Calculated properties

A neutral In vacancy (12-fold site) in SmCoIn<sub>5</sub> in P4/mmm (28-atom cell, from the pure elements) was studied in SevenNet-l3i5 (machine-learned potential) (remark: not the ground state), where its energy of formation equals 0.69 eV.

Within hybrid DFT (HSE06), a (001) thin film of InI<sub>2</sub> (about 11 Å thick, with Cl for the outermost I) is found to have an electron affinity of 3.84 eV.

Within hybrid DFT (HSE06), Zr<sub>2</sub>Ni<sub>4</sub>ZnAl in P-3m1 is found to have a computed electronic band gap of 0.00 eV.

The (11-20) face of MgPbSnSe<sub>3</sub> in P3m1 (4.1 Å film) was studied in DFT (LDA), where its computed electronic band gap equals 1.68 eV.

Within DFT-PBEsol, CsInF<sub>3</sub> in R-3 is found to have a reciprocal of the direction-averaged inverse hole effective mass of 1.286 m0 and a highest Γ-point phonon frequency of the simulation cell of 452.2 cm⁻¹.

The (010) face of Ti<sub>4</sub>Fe<sub>2</sub>As<sub>3</sub> in Amm2 (11.1 Å film) was studied in DFT (r2SCAN) (remark: doubtful), where its electron work function equals 3.83 eV.

Within MACE-MPA-0 (machine-learned potential), Sn incorporated on the In sublattice in Ba<sub>2</sub>RuInO<sub>6</sub> in Fm-3m (1 in 4) (remark: not the ground state) is found to have a substitution energy E<sub>sub</sub> of -0.24 eV.

Within DFT-PBEsol, F incorporated on the O sublattice (site 1 of 7) in PbFe<sub>2</sub>P<sub>4</sub>O<sub>14</sub> in P-1 (1 in 28) (remark: not the ground state) is found to have a total spin moment m<sub>s</sub> of the cell of 19 Bohr magnetons and a maximum local spin moment of 3.897 Bohr magnetons.

A neutral Zn vacancy in BaZnAl<sub>3</sub> in I4mm (45-atom cell) was studied in HSE03, where its DOS within ~0.4 eV of E<sub>F</sub> equals 0.328 states/eV per atom.

Within hybrid DFT (HSE06), the (100) face of Rh<sub>3</sub>Ni in I4/mmm (3.7 Å film) (remark: doubtful) is found to have a magnetic moment per atom of 1.34 μB/atom.

Within TASK, Ti<sub>5</sub>B<sub>2</sub>Se in I4/mcm is found to have a DOS within ~0.4 eV of E<sub>F</sub> of 0.944 states/eV per atom.

Within DFT-PBEsol, Ru2CoAl3 in P4/mmm is found to have a single-crystal elastic constant C33 of 340.3 GPa, a single-crystal elastic constant C44 of 133.2 GPa, a Poisson's ratio ν<sub>H</sub> in the Hill approximation of 0.265, a speed of sound (longitudinal, polycrystalline) of 6.958 km s⁻¹, a transverse acoustic velocity v<sub>T</sub> in polycrystalline form of 3.933 km s⁻¹ and an elastic Debye temperature θ<sub>D</sub> of 559.7 K.

Sc<sub>4</sub>Sb<sub>3</sub>AsO<sub>12</sub> in R3m was studied in DFT (r2SCAN), where its energy of mixing ΔE<sub>mix</sub> (reference states: ScAsO<sub>3</sub> and ScSbO<sub>3</sub>, both in space group R3m) equals 2.230 meV per atom.

A neutral Y vacancy (site 1 of 2) in CaY3Si8 in P-4m2 (24-atom cell, from the pure elements) was studied in BEEF-vdW (remark: doubtful: it includes the strain energy of another functional's geometry), where its energy of formation equals 2.64 eV.

Within HSEsol, a sheet of BiSb5SeTe8 in Cm (1 layer) (remark: doubtful) is found to have an electron affinity of 4.25 eV.

Within AM05, Bi substituting for Ge in Ni5GeSi in P4/mmm (1 in 4) is found to have a DOS within ~0.4 eV of E<sub>F</sub> of 0.411 states/eV per atom.

Ga<sub>3</sub>AlSe<sub>3</sub>S in P3m1 was studied in GW (G0W0@PBE), where its computed largest spacing between adjacent energy levels near the Fermi level equals 1.893 eV and its computed occupied-unoccupied gap equals 1.893 eV.

Mg<sub>3</sub>BeGe<sub>4</sub>P<sub>8</sub> in C2 was studied in mBJ, where its reciprocal of the direction-averaged inverse hole effective mass equals 0.406 m0 and its median optical excitation energy equals 5.133 eV.

Within DFT (r2SCAN), the neutral Xe interstitial in Sr<sub>4</sub>SbP<sub>2</sub> in I-42d (28-atom cell) is found to have a largest atomic shift in the host crystal of 3.437 angstrom.

Within hybrid DFT (HSE06), Cl substituting for O (site 2 of 7) in Mg4Zn3O7 in Imm2 (7.14% Cl) is found to have a computed largest spacing between adjacent energy levels near the Fermi level of 2.657 eV and a computed occupied-unoccupied gap of 0.000 eV.

Within hybrid DFT (HSE06), Cu substituting for Co in Zr2Co6B in Fm-3m (1 in 24) (remark: doubtful: the cell isn't fully relaxed) is found to have a DOS within ~0.4 eV of E<sub>F</sub> of 0.276 states/eV per atom, a spin polarization near the Fermi level of -11.54 %, a total spin moment m<sub>s</sub> of the cell of 21.32 Bohr magnetons and a maximum local spin moment of 1.599 Bohr magnetons.

The (110) face of Cs<sub>2</sub>LiFeCl<sub>6</sub> in Fm-3m (14.1 Å film) was studied in hybrid DFT (HSE06) (remark: not the ground state), where its maximum local spin moment equals 4.174 Bohr magnetons.

Ir substituting for Se (site 2 of 2) in β-SeO2 in Pmc21 (1 in 8) was studied in DFT-PBEsol, where its total spin moment m<sub>s</sub> of the cell equals 1 Bohr magnetons and its maximum local spin moment equals 0.540 Bohr magnetons.

La<sub>3</sub>Sc<sub>3</sub>As<sub>2</sub>S in Cm was studied in hybrid DFT (HSE06), where its mean atomic volume equals 25.8 A^3/atom.